Relaxed structures from a DFT study of a neutral S atom on Si's site in clean Si(001)-2×1, strained by −1.5% in its plane

They can include metastable forms and reference structures, such as a clean host or a free molecule. Learned potentials proposed many of the starting structures, and made any amorphous part.

A slab (H32SSi223), relaxed in r2SCAN+rVV10 with the first 64 atoms held:
256
Lattice="15.1441 0 0 0 15.1441 0 0 0 32.5" pbc="T T F"
H 1.122 1.893 6
H 2.664 1.893 6
H 4.908 1.893 6
H 6.45 1.893 6
H 8.694 1.893 6
H 10.236 1.893 6
H 12.48 1.893 6
H 14.022 1.893 6
H 1.122 5.679 6
H 2.664 5.679 6
H 4.908 5.679 6
H 6.45 5.679 6
H 8.694 5.679 6
H 10.236 5.679 6
H 12.48 5.679 6
H 14.022 5.679 6
H 1.122 9.465 6
H 2.664 9.465 6
H 4.908 9.465 6
H 6.45 9.465 6
H 8.694 9.465 6
H 10.236 9.465 6
H 12.48 9.465 6
H 14.022 9.465 6
H 1.122 13.251 6
H 2.664 13.251 6
H 4.908 13.251 6
H 6.45 13.251 6
H 8.694 13.251 6
H 10.236 13.251 6
H 12.48 13.251 6
H 14.022 13.251 6
Si 0 1.893 6.98
Si 3.786 1.893 6.98
Si 7.572 1.893 6.98
Si 11.358 1.893 6.98
Si 0 5.679 6.98
Si 3.786 5.679 6.98
Si 7.572 5.679 6.98
Si 11.358 5.679 6.98
Si 0 9.465 6.98
Si 3.786 9.465 6.98
Si 7.572 9.465 6.98
Si 11.358 9.465 6.98
Si 0 13.251 6.98
Si 3.786 13.251 6.98
Si 7.572 13.251 6.98
Si 11.358 13.251 6.98
Si 0 0 8.354
Si 3.786 0 8.354
Si 7.572 0 8.354
Si 11.358 0 8.354
Si 0 3.786 8.354
Si 3.786 3.786 8.354
Si 7.572 3.786 8.354
Si 11.358 3.786 8.354
Si 0 7.572 8.354
Si 3.786 7.572 8.354
Si 7.572 7.572 8.354
Si 11.358 7.572 8.354
Si 0 11.358 8.354
Si 3.786 11.358 8.354
Si 7.572 11.358 8.354
Si 11.358 11.358 8.354
Si 1.892 0 9.722
Si 5.679 0 9.729
Si 9.466 0 9.722
Si 13.251 0 9.732
Si 1.893 3.786 9.722
Si 5.679 3.785 9.729
Si 9.465 3.786 9.722
Si 13.251 3.786 9.73
Si 1.893 7.572 9.722
Si 5.679 7.572 9.729
Si 9.466 7.572 9.722
Si 13.251 7.572 9.73
Si 1.893 11.359 9.722
Si 5.679 11.359 9.729
Si 9.465 11.358 9.722
Si 13.251 11.358 9.73
Si 1.891 1.893 11.092
Si 5.679 1.893 11.106
Si 9.468 1.893 11.092
Si 13.251 1.895 11.109
Si 1.891 5.679 11.092
Si 5.679 5.679 11.105
Si 9.467 5.679 11.092
Si 13.251 5.679 11.108
Si 1.891 9.465 11.091
Si 5.679 9.465 11.105
Si 9.467 9.465 11.092
Si 13.251 9.465 11.108
Si 13.251 13.25 11.109
Si 1.891 13.251 11.092
Si 5.679 13.251 11.106
Si 9.468 13.251 11.092
Si 0.008 1.894 12.477
Si 3.776 1.891 12.47
Si 7.582 1.891 12.471
Si 11.35 1.895 12.477
Si 0.008 5.679 12.475
Si 3.777 5.678 12.47
Si 7.581 5.677 12.47
Si 11.35 5.679 12.476
Si 0.008 9.465 12.475
Si 3.777 9.467 12.47
Si 7.581 9.466 12.47
Si 11.35 9.465 12.476
Si 11.35 13.25 12.477
Si 0.008 13.25 12.476
Si 3.776 13.254 12.471
Si 7.582 13.253 12.471
Si 0.01 0 13.849
Si 3.769 0.001 13.847
Si 7.586 0 13.847
Si 11.346 0 13.849
Si 3.772 3.784 13.843
Si 7.592 3.784 13.844
Si 0.008 7.572 13.85
Si 3.767 7.572 13.841
Si 7.585 7.572 13.842
Si 3.771 11.36 13.842
Si 7.592 11.359 13.843
Si 0.015 3.788 13.853
Si 11.347 3.789 13.854
Si 11.343 7.572 13.851
Si 0.015 11.356 13.852
Si 11.347 11.355 13.853
Si 1.889 0.001 15.249
Si 5.677 0.001 15.191
Si 9.465 0 15.247
Si 13.25 0 15.199
Si 5.682 3.773 15.182
Si 13.254 3.786 15.202
Si 1.891 7.572 15.248
Si 5.675 7.572 15.183
Si 9.459 7.571 15.25
Si 13.248 7.572 15.201
Si 5.682 11.371 15.181
Si 13.254 11.358 15.202
Si 1.899 3.785 15.252
Si 9.465 3.786 15.255
Si 1.899 11.36 15.251
Si 9.465 11.357 15.254
Si 5.677 5.671 16.532
Si 5.677 9.473 16.533
Si 1.891 1.892 16.637
Si 5.682 1.891 16.558
Si 9.473 1.89 16.636
Si 13.255 1.892 16.565
Si 1.886 5.685 16.638
Si 9.467 5.686 16.643
Si 13.25 5.679 16.565
Si 1.885 9.461 16.636
Si 9.468 9.457 16.641
Si 13.249 9.464 16.566
Si 1.891 13.253 16.636
Si 5.682 13.254 16.556
Si 9.472 13.252 16.635
Si 13.254 13.252 16.563
Si 3.826 1.885 17.966
Si 7.539 1.885 17.965
Si 11.401 1.888 17.977
Si 15.108 1.893 17.979
Si 3.841 5.65 17.957
Si 7.51 5.649 17.963
Si 11.395 5.677 17.981
Si 15.104 5.673 17.98
Si 3.838 9.497 17.955
Si 7.512 9.494 17.96
Si 11.394 9.464 17.982
Si 15.104 9.471 17.98
Si 3.827 13.261 17.964
Si 7.538 13.257 17.963
Si 11.401 13.255 17.975
Si 15.108 13.252 17.977
Si 3.863 0 19.35
Si 3.818 3.773 19.346
Si 7.512 3.77 19.35
Si 11.404 3.781 19.349
Si 3.803 7.574 19.273
Si 7.566 7.572 19.278
Si 15.108 7.572 19.341
Si 3.814 11.373 19.344
Si 7.51 11.372 19.347
Si 11.404 11.362 19.347
Si 7.545 15.142 19.345
Si 15.11 0 19.352
Si 15.071 3.783 19.359
Si 11.414 7.57 19.354
Si 15.07 11.362 19.357
Si 11.441 15.142 19.358
Si 1.918 0 20.614
Si 9.491 0 20.615
Si 1.876 3.782 20.619
Si 9.456 3.778 20.613
Si 1.916 7.572 20.63
Si 9.457 7.57 20.636
Si 1.874 11.368 20.618
Si 9.455 11.368 20.608
Si 13.285 -0.001 20.843
Si 5.659 3.78 20.809
Si 13.228 3.784 20.843
S 5.691 7.57 20.775
Si 13.273 7.571 20.844
Si 5.655 11.358 20.805
Si 13.228 11.359 20.842
Si 5.712 15.141 20.82
Si 1.913 1.89 21.964
Si 9.478 1.89 21.964
Si 1.892 5.674 21.963
Si 9.472 5.664 21.962
Si 1.889 9.474 21.956
Si 9.47 9.481 21.952
Si 1.908 13.258 21.97
Si 9.477 13.253 21.965
Si 5.689 13.247 22.25
Si 5.695 1.891 22.252
Si 13.26 1.892 22.256
Si 5.674 5.606 22.305
Si 13.253 5.678 22.255
Si 5.675 9.525 22.29
Si 13.251 9.465 22.252
Si 13.261 13.25 22.258
Si 3.702 1.778 23.505
Si 11.262 1.788 23.511
Si 0.122 1.995 23.502
Si 7.689 2.003 23.504
Si 0.11 5.569 23.509
Si 7.695 5.575 23.506
Si 3.668 5.825 23.504
Si 11.251 5.781 23.509
Si 3.668 9.321 23.493
Si 11.247 9.362 23.502
Si 0.11 9.564 23.504
Si 7.691 9.561 23.495
Si 0.117 13.136 23.515
Si 7.685 13.138 23.501
Si 3.701 13.369 23.508
Si 11.26 13.353 23.511
Si 2.849 3.79 24.247
Si 2.847 11.355 24.241
Si 1.002 15.137 24.248
Si 8.571 15.142 24.244
Si 10.383 3.785 24.283
Si 0.994 7.567 24.257
Si 8.561 7.57 24.273
Si 10.37 11.358 24.267
Si 3.213 0.002 25.004
Si 10.775 -0.001 24.987
Si 0.636 3.786 24.978
Si 8.149 3.779 25.011
Si 3.206 7.577 25.035
Si 10.77 7.575 24.99
Si 0.636 11.342 24.981
Si 8.139 11.36 25.004

A slab (H32SSi223, net moment 2 μB), relaxed in r2SCAN+rVV10 with the first 64 atoms held:
256
Lattice="15.1441 0 0 0 15.1441 0 0 0 32.5" pbc="T T F"
H 1.122 1.893 6
H 2.664 1.893 6
H 4.908 1.893 6
H 6.45 1.893 6
H 8.694 1.893 6
H 10.236 1.893 6
H 12.48 1.893 6
H 14.022 1.893 6
H 1.122 5.679 6
H 2.664 5.679 6
H 4.908 5.679 6
H 6.45 5.679 6
H 8.694 5.679 6
H 10.236 5.679 6
H 12.48 5.679 6
H 14.022 5.679 6
H 1.122 9.465 6
H 2.664 9.465 6
H 4.908 9.465 6
H 6.45 9.465 6
H 8.694 9.465 6
H 10.236 9.465 6
H 12.48 9.465 6
H 14.022 9.465 6
H 1.122 13.251 6
H 2.664 13.251 6
H 4.908 13.251 6
H 6.45 13.251 6
H 8.694 13.251 6
H 10.236 13.251 6
H 12.48 13.251 6
H 14.022 13.251 6
Si 0 1.893 6.98
Si 3.786 1.893 6.98
Si 7.572 1.893 6.98
Si 11.358 1.893 6.98
Si 0 5.679 6.98
Si 3.786 5.679 6.98
Si 7.572 5.679 6.98
Si 11.358 5.679 6.98
Si 0 9.465 6.98
Si 3.786 9.465 6.98
Si 7.572 9.465 6.98
Si 11.358 9.465 6.98
Si 0 13.251 6.98
Si 3.786 13.251 6.98
Si 7.572 13.251 6.98
Si 11.358 13.251 6.98
Si 0 0 8.354
Si 3.786 0 8.354
Si 7.572 0 8.354
Si 11.358 0 8.354
Si 0 3.786 8.354
Si 3.786 3.786 8.354
Si 7.572 3.786 8.354
Si 11.358 3.786 8.354
Si 0 7.572 8.354
Si 3.786 7.572 8.354
Si 7.572 7.572 8.354
Si 11.358 7.572 8.354
Si 0 11.358 8.354
Si 3.786 11.358 8.354
Si 7.572 11.358 8.354
Si 11.358 11.358 8.354
Si 1.893 0 9.725
Si 5.678 0 9.729
Si 9.465 0 9.722
Si 13.252 0 9.729
Si 1.893 3.785 9.724
Si 5.679 3.785 9.73
Si 9.465 3.785 9.722
Si 13.251 3.785 9.73
Si 1.893 7.572 9.721
Si 5.679 7.572 9.728
Si 9.465 7.572 9.72
Si 13.251 7.572 9.728
Si 1.893 11.359 9.724
Si 5.679 11.359 9.73
Si 9.465 11.359 9.722
Si 13.251 11.359 9.73
Si 1.893 1.893 11.098
Si 5.677 1.892 11.107
Si 9.465 1.892 11.093
Si 13.253 1.892 11.107
Si 1.893 5.681 11.091
Si 5.679 5.68 11.104
Si 9.465 5.68 11.09
Si 13.251 5.68 11.105
Si 1.893 9.463 11.092
Si 5.679 9.464 11.104
Si 9.465 9.464 11.09
Si 13.252 9.464 11.105
Si 1.893 13.251 11.098
Si 5.677 13.252 11.107
Si 9.465 13.252 11.093
Si 13.253 13.252 11.107
Si 0.007 1.893 12.479
Si 3.779 1.893 12.479
Si 7.579 1.89 12.472
Si 11.351 1.891 12.473
Si 0.008 5.682 12.472
Si 3.778 5.683 12.471
Si 7.58 5.68 12.47
Si 11.35 5.68 12.47
Si 0.008 9.462 12.472
Si 3.778 9.462 12.471
Si 7.58 9.463 12.47
Si 11.35 9.464 12.47
Si 0.007 13.251 12.479
Si 3.779 13.251 12.479
Si 7.579 13.254 12.472
Si 11.351 13.254 12.473
Si 0.013 3.792 13.848
Si 3.775 3.794 13.846
Si 7.587 3.786 13.84
Si 11.35 3.787 13.841
Si 7.582 7.572 13.846
Si 11.341 7.572 13.845
Si 0.013 11.351 13.848
Si 3.775 11.351 13.846
Si 7.587 11.357 13.84
Si 11.35 11.358 13.841
Si 0.009 0 13.856
Si 3.773 0 13.857
Si 7.582 0 13.852
Si 11.341 0 13.852
Si 0.01 7.572 13.85
Si 3.773 7.572 13.852
Si 5.68 0 15.206
Si 13.244 0 15.203
Si 1.895 3.792 15.245
Si 5.684 3.796 15.19
Si 9.469 3.779 15.234
Si 13.251 3.795 15.196
Si 1.891 7.572 15.25
Si 5.681 7.572 15.201
Si 9.461 7.572 15.246
Si 13.244 7.572 15.196
Si 5.684 11.348 15.19
Si 13.252 11.349 15.196
Si 1.895 11.353 15.245
Si 9.469 11.365 15.234
Si 1.89 0 15.257
Si 9.461 0 15.255
Si 1.891 1.903 16.632
Si 5.678 1.91 16.555
Si 9.466 1.899 16.634
Si 13.251 1.903 16.557
Si 1.892 5.681 16.636
Si 5.688 5.682 16.569
Si 9.466 5.668 16.617
Si 13.244 5.687 16.568
Si 1.892 9.463 16.636
Si 5.688 9.462 16.569
Si 9.466 9.476 16.617
Si 13.244 9.457 16.568
Si 1.891 13.241 16.632
Si 5.678 13.235 16.554
Si 9.466 13.245 16.634
Si 13.251 13.241 16.557
Si 3.824 1.905 17.966
Si 7.53 1.918 17.965
Si 11.399 1.909 17.968
Si 15.105 1.903 17.969
Si 3.828 5.675 17.969
Si 7.555 5.668 17.977
Si 11.377 5.672 17.976
Si 15.102 5.678 17.971
Si 3.828 9.469 17.97
Si 7.555 9.478 17.977
Si 11.377 9.47 17.976
Si 15.102 9.466 17.971
Si 3.824 13.239 17.966
Si 7.53 13.228 17.965
Si 11.398 13.234 17.968
Si 15.105 13.242 17.969
Si 3.851 0 19.317
Si 7.503 0.001 19.289
Si 11.453 -0.001 19.309
Si 15.11 0 19.327
Si 3.888 7.572 19.332
Si 7.63 7.573 19.33
Si 11.329 7.571 19.341
Si 15.069 7.572 19.339
Si 3.832 3.791 19.357
Si 7.513 3.796 19.381
Si 11.398 3.796 19.368
Si 15.059 3.793 19.352
Si 7.512 11.349 19.381
Si 11.398 11.347 19.368
Si 3.833 11.352 19.357
Si 15.059 11.352 19.352
Si 9.47 0.001 20.486
S 9.475 7.572 20.525
Si 1.916 -0.001 20.589
Si 9.459 3.728 20.643
Si 1.869 3.785 20.602
Si 1.912 7.571 20.583
Si 1.869 11.359 20.602
Si 9.459 11.417 20.642
Si 5.684 0 20.786
Si 13.286 0 20.804
Si 13.224 3.788 20.848
Si 5.762 7.572 20.813
Si 13.207 7.572 20.83
Si 13.224 11.357 20.849
Si 5.666 3.785 20.851
Si 5.666 11.358 20.851
Si 9.488 1.798 21.886
Si 1.891 1.888 21.948
Si 1.889 5.685 21.94
Si 1.888 9.458 21.938
Si 1.891 13.255 21.95
Si 9.489 13.348 21.884
Si 5.672 1.868 22.226
Si 13.239 1.876 22.231
Si 5.663 5.699 22.244
Si 5.663 9.445 22.244
Si 5.671 13.276 22.226
Si 13.239 13.268 22.232
Si 13.237 5.692 22.257
Si 13.236 9.452 22.256
Si 9.485 5.133 22.476
Si 9.485 10.013 22.477
Si 11.23 1.701 23.447
Si 7.703 1.797 23.405
Si 7.704 13.346 23.403
Si 11.229 13.445 23.446
Si 3.684 1.769 23.499
Si 0.092 1.995 23.489
Si 0.102 5.575 23.493
Si 3.667 5.81 23.499
Si 3.666 9.337 23.497
Si 0.103 9.564 23.491
Si 0.091 13.146 23.491
Si 3.685 13.378 23.502
Si 7.572 5.799 23.63
Si 7.572 9.344 23.63
Si 11.346 5.899 23.665
Si 11.346 9.247 23.665
Si 2.802 3.785 24.225
Si 2.802 11.363 24.225
Si 0.984 15.142 24.248
Si 10.65 3.793 24.324
Si 0.996 7.57 24.254
Si 10.65 11.353 24.323
Si 8.377 3.791 24.395
Si 8.377 11.353 24.395
Si 8.476 -0.001 24.685
Si 8.479 7.571 24.808
Si 3.197 0.002 25.01
Si 0.589 3.783 24.973
Si 3.206 7.574 25.023
Si 0.59 11.356 24.972
Si 10.862 0.001 25.074
Si 10.861 7.573 25.247

A slab (H32SSi223), relaxed in r2SCAN+rVV10 with the first 64 atoms held:
256
Lattice="15.1441 0 0 0 15.1441 0 0 0 32.5" pbc="T T F"
H 1.122 1.893 6
H 2.664 1.893 6
H 4.908 1.893 6
H 6.45 1.893 6
H 8.694 1.893 6
H 10.236 1.893 6
H 12.48 1.893 6
H 14.022 1.893 6
H 1.122 5.679 6
H 2.664 5.679 6
H 4.908 5.679 6
H 6.45 5.679 6
H 8.694 5.679 6
H 10.236 5.679 6
H 12.48 5.679 6
H 14.022 5.679 6
H 1.122 9.465 6
H 2.664 9.465 6
H 4.908 9.465 6
H 6.45 9.465 6
H 8.694 9.465 6
H 10.236 9.465 6
H 12.48 9.465 6
H 14.022 9.465 6
H 1.122 13.251 6
H 2.664 13.251 6
H 4.908 13.251 6
H 6.45 13.251 6
H 8.694 13.251 6
H 10.236 13.251 6
H 12.48 13.251 6
H 14.022 13.251 6
Si 0 1.893 6.98
Si 3.786 1.893 6.98
Si 7.572 1.893 6.98
Si 11.358 1.893 6.98
Si 0 5.679 6.98
Si 3.786 5.679 6.98
Si 7.572 5.679 6.98
Si 11.358 5.679 6.98
Si 0 9.465 6.98
Si 3.786 9.465 6.98
Si 7.572 9.465 6.98
Si 11.358 9.465 6.98
Si 0 13.251 6.98
Si 3.786 13.251 6.98
Si 7.572 13.251 6.98
Si 11.358 13.251 6.98
Si 0 0 8.354
Si 3.786 0 8.354
Si 7.572 0 8.354
Si 11.358 0 8.354
Si 0 3.786 8.354
Si 3.786 3.786 8.354
Si 7.572 3.786 8.354
Si 11.358 3.786 8.354
Si 0 7.572 8.354
Si 3.786 7.572 8.354
Si 7.572 7.572 8.354
Si 11.358 7.572 8.354
Si 0 11.358 8.354
Si 3.786 11.358 8.354
Si 7.572 11.358 8.354
Si 11.358 11.358 8.354
Si 1.894 0 9.722
Si 5.68 0.001 9.731
Si 9.465 0 9.723
Si 13.251 0 9.73
Si 1.893 3.784 9.722
Si 5.683 3.784 9.733
Si 9.461 3.784 9.727
Si 13.251 3.783 9.73
Si 1.893 7.572 9.723
Si 5.677 7.573 9.722
Si 9.467 7.571 9.716
Si 13.251 7.571 9.731
Si 1.893 11.361 9.722
Si 5.682 11.363 9.73
Si 9.46 11.358 9.728
Si 13.251 11.359 9.73
Si 1.894 1.892 11.094
Si 5.68 1.894 11.112
Si 9.47 1.893 11.098
Si 13.254 1.892 11.108
Si 1.888 5.678 11.09
Si 5.659 5.69 11.104
Si 9.482 5.691 11.093
Si 13.256 5.677 11.104
Si 1.887 9.467 11.09
Si 5.656 9.458 11.1
Si 9.479 9.451 11.096
Si 13.254 9.465 11.105
Si 9.469 13.25 11.097
Si 1.894 13.252 11.093
Si 5.679 13.251 11.111
Si 13.254 13.252 11.107
Si 7.575 5.618 12.423
Si 7.568 9.528 12.421
Si 0.01 1.891 12.476
Si 3.778 1.89 12.475
Si 7.584 1.903 12.473
Si 11.355 1.89 12.477
Si 0.009 5.677 12.477
Si 3.768 5.67 12.475
Si 11.359 5.671 12.476
Si 0.007 9.466 12.477
Si 3.768 9.474 12.474
Si 11.358 9.471 12.478
Si 7.583 13.241 12.473
Si 0.01 13.252 12.475
Si 3.777 13.254 12.475
Si 11.354 13.253 12.476
Si 0.02 3.783 13.849
Si 0.016 7.571 13.846
Si 3.781 7.573 13.829
S 7.581 7.572 13.837
Si 11.341 7.57 13.835
Si 0.02 11.36 13.849
Si 0.013 -0.001 13.852
Si 3.771 0 13.853
Si 7.586 0 13.855
Si 11.346 -0.001 13.854
Si 3.775 3.781 13.851
Si 7.593 3.792 13.875
Si 11.355 3.781 13.853
Si 3.775 11.364 13.851
Si 7.591 11.352 13.875
Si 11.355 11.363 13.853
Si 5.678 0.001 15.199
Si 13.252 -0.001 15.201
Si 5.679 3.775 15.202
Si 13.262 3.783 15.201
Si 5.629 7.576 15.248
Si 13.245 7.572 15.204
Si 5.678 11.37 15.203
Si 13.262 11.36 15.201
Si 1.891 -0.001 15.254
Si 1.898 3.783 15.254
Si 9.481 3.776 15.26
Si 1.904 7.571 15.255
Si 9.55 7.564 15.335
Si 1.898 11.361 15.253
Si 9.48 11.365 15.258
Si 9.466 15.142 15.254
Si 1.898 1.891 16.64
Si 5.684 1.887 16.571
Si 9.47 1.885 16.646
Si 13.256 1.891 16.566
Si 1.902 5.677 16.635
Si 5.707 5.662 16.565
Si 13.257 5.677 16.562
Si 1.901 9.466 16.634
Si 5.704 9.485 16.567
Si 9.46 9.484 16.65
Si 13.256 9.466 16.562
Si 1.897 13.252 16.64
Si 5.684 13.259 16.572
Si 9.469 13.255 16.646
Si 13.256 13.252 16.566
Si 9.463 5.652 16.656
Si 3.828 1.891 17.978
Si 7.539 1.891 17.98
Si 11.403 1.89 17.978
Si 15.111 1.892 17.976
Si 3.834 5.688 17.969
Si 7.541 5.671 17.995
Si 11.409 5.681 17.979
Si 15.113 5.678 17.975
Si 3.83 9.456 17.97
Si 7.541 9.471 17.993
Si 11.405 9.46 17.974
Si 15.113 9.464 17.974
Si 15.111 13.25 17.977
Si 3.827 13.253 17.979
Si 7.538 13.251 17.981
Si 11.403 13.251 17.979
Si 15.115 -0.001 19.35
Si 3.834 3.789 19.344
Si 15.116 7.571 19.347
Si 3.832 11.355 19.346
Si 11.396 11.357 19.35
Si 3.871 0 19.357
Si 7.543 -0.001 19.356
Si 11.444 -0.001 19.356
Si 7.499 3.776 19.365
Si 11.4 3.783 19.351
Si 15.073 3.785 19.351
Si 3.876 7.572 19.354
Si 7.544 7.572 19.358
Si 11.441 7.571 19.354
Si 7.498 11.364 19.364
Si 15.072 11.356 19.351
Si 1.921 0.001 20.612
Si 9.496 -0.001 20.615
Si 1.88 3.79 20.605
Si 9.451 3.784 20.616
Si 1.924 7.572 20.609
Si 9.496 7.572 20.616
Si 1.878 11.356 20.607
Si 9.449 11.359 20.617
Si 5.714 -0.001 20.84
Si 5.653 3.785 20.842
Si 13.231 3.784 20.835
Si 5.715 7.572 20.843
Si 13.288 7.57 20.834
Si 5.653 11.357 20.841
Si 13.229 11.355 20.833
Si 13.288 15.142 20.837
Si 1.9 1.896 21.955
Si 9.472 1.891 21.964
Si 1.901 5.679 21.959
Si 9.471 5.678 21.963
Si 1.901 9.466 21.956
Si 9.472 9.466 21.964
Si 1.899 13.251 21.958
Si 9.472 13.252 21.965
Si 13.26 1.891 22.249
Si 13.258 5.676 22.247
Si 13.258 9.463 22.246
Si 13.259 13.248 22.247
Si 5.684 1.891 22.253
Si 5.685 5.678 22.254
Si 5.685 9.465 22.255
Si 5.685 13.249 22.252
Si 3.686 1.783 23.506
Si 11.263 1.779 23.508
Si 0.113 2.004 23.501
Si 7.681 2.002 23.509
Si 0.11 5.564 23.505
Si 7.682 5.567 23.509
Si 3.687 5.792 23.509
Si 11.263 5.788 23.507
Si 3.686 9.352 23.508
Si 11.264 9.352 23.508
Si 0.111 9.573 23.502
Si 7.683 9.576 23.51
Si 0.11 13.135 23.505
Si 7.682 13.138 23.51
Si 3.687 13.36 23.506
Si 11.264 13.36 23.507
Si 10.376 3.783 24.248
Si 8.57 7.57 24.25
Si 2.808 3.787 24.255
Si 0.987 7.568 24.252
Si 2.804 11.357 24.251
Si 10.381 11.357 24.251
Si 0.987 15.14 24.252
Si 8.561 15.142 24.257
Si 3.2 -0.001 24.995
Si 0.595 3.783 24.998
Si 8.166 3.784 25.001
Si 3.198 7.573 25.001
Si 10.781 7.57 25.001
Si 0.592 11.353 24.998
Si 8.17 11.357 25.002
Si 10.775 15.142 24.998
